Computed values

Crystal & Symmetry & Functional & Energy of mixing from Mg2SSe and Zn2SSe in the I-42d structure [meV/atom] \\
\hline
Mg3 S2 Se2 Zn1 & No. 5 & PET-OMAD-S (machine-learned potential) & 8.616 \\